At the transition-state theory on r2SCAN+rVV10 level, one HF molecule in SiOCN glass (H atomic fraction 11%, model stoichiometry Si₄₀O₄₀N₁₈C₁₀H₁₄) (at one cell's bottleneck, in a ring of 12 Si, 1 C, 5 N and 6 O atoms, centred 2.33 Å from the nearest atom of the undisturbed glass, closest contact H to H 1.78 Å) (remark: not checked against measurements; the glass is a bond-switching model; for the intact gas, which may also react with the glass; one of the path's saddles is unconfirmed, so the barrier may be too low; uncertain by an order of magnitude or more; a real film may be far more permeable) shows a common logarithm of that cell's permeation coefficient in mol/(m s Pa) for a dilute gas at 200 °C of -11.7 and a common logarithm of that cell's permeation coefficient in mol/(m s Pa) for a dilute gas at 400 °C of -12.2. According to transition-state theory on r2SCAN+rVV10, one HCl molecule in amorphous SiOC (9 at.% C, no H, modeled as Si₄₂C₁₀O₆₄) (at one supercell's bottleneck, ringed by 8 Si, 2 C and 6 O atoms and centred 1.79 Å from the nearest atom of the empty host, with a closest H–O contact of 1.58 Å) (remark: not checked against measurements; the glass is a bond-switching model; for the intact gas, which may also react with the glass; uncertain by an order of magnitude or more; a real film may be far more permeable) has a common logarithm of that cell's permeation coefficient in mol/(m s Pa) for a dilute gas at 200 °C of -60.1, a common logarithm of that cell's permeation coefficient in mol/(m s Pa) for a dilute gas at 400 °C of -47.0 and a common logarithm of that cell's permeation coefficient in mol/(m s Pa) for a dilute gas at 900 °C of -33.7.